DFT results

DFT-LDA run on monoclinic GeSi3O8 (space group C2), neutral Cu interstitial defect (Cu(i)), 24-site supercell finished: net spin moment of the cell = 1 μB, largest spin moment on one atom = 0.299 μB